First-principles data

r²SCAN gives Ga3Sb3Y10 [P-62m, hexagonal] an elastic constant C11 of 144 GPa, an elastic constant C12 of 43.0 GPa, an elastic constant C13 of 31.3 GPa, an elastic constant C33 of 107 GPa and an elastic constant C44 of 42.2 GPa.